Computed values

Compound & Space group & Theory & Calculated least direct gap [eV] \\
\hline
VKHCl$_{2}$ & Cmcm & HSE06 & 4.17 \\